{"compound": "hexagonal C(0001)/trigonal AlPO₄(0001)", "method": "r2SCAN+rVV10", "remark": "this method failed a lab check: work of separation", "work of interfacial separation [J/m2]": 0.228}
{"compound": "orthorhombic BiInO₃(100)/cubic Si(100), lattice match 2", "method": "r2SCAN+rVV10", "work of interfacial separation [J/m2]": 1.90, "shortest interfacial contact distance [angstrom]": 1.63, "interface dipole [eV]": -0.716}
{"compound": "spinel Co₃O₄(111)/rhombohedral Al₄C₃(0001)", "method": "r2SCAN+rVV10", "work of interfacial separation [J/m2]": 1.63, "shortest interfacial contact distance [angstrom]": 1.79, "interface dipole [eV]": 0.0405}
{"compound": "trigonal TiS₂(0001)/TiO₂(110) [P4₂/mnm]", "method": "r2SCAN+rVV10", "work of interfacial separation [J/m2]": 0.297, "shortest interfacial contact distance [angstrom]": 3.03, "interface dipole [eV]": 0.196}
{"compound": "tetragonal Zn₃P₂(001)/rhombohedral NaYS₂(10-14)", "method": "r2SCAN+rVV10", "work of interfacial separation [J/m2]": 0.784, "shortest interfacial contact distance [angstrom]": 2.35, "interface dipole [eV]": 1.42}
{"compound": "K(110)/KTaO₃(110)", "method": "r2SCAN+rVV10", "remark": "this method failed a lab check: a work of adhesion's change between two substrates", "work of separation (WoS) [J/m2]": 0.790, "work of adhesion (limited to the metal's work of cohesion) [J/m2]": 0.265, "contact angle [deg]": 0}
{"compound": "tetragonal BaSrTi₂O₆(110) [perovskite (100)]/monoclinic Bi₂O₃(10-1)", "method": "r2SCAN+rVV10", "work of interfacial separation [J/m2]": 1.03, "shortest interfacial contact distance [angstrom]": 1.86, "interface dipole [eV]": 1.03}
{"compound": "scheelite-type CaZnF₄(001)/cubic CaO(100)", "method": "r2SCAN+rVV10", "work of interfacial separation [J/m2]": 0.895, "shortest interfacial contact distance [angstrom]": 1.96, "interface dipole [eV]": 0.992}